First-principles data

CaPb2Br5Cl (space group Cm) by r²SCAN50 (remark: doubtful: it includes the strain energy of another functional's geometry) -> energy of mixing from CaPb2Br6 and CaPb2Cl6 in the C2/m structure -2.192 meV/atom
monoclinic CaPb$_{2}$Br$_{2}$Cl$_{4}$ (space group Cm) by LDA (remark: doubtful: it includes the strain energy of another functional's geometry) -> energy of mixing from CaPb2Br6 and CaPb2Cl6 in the C2/m structure -0.079 meV/atom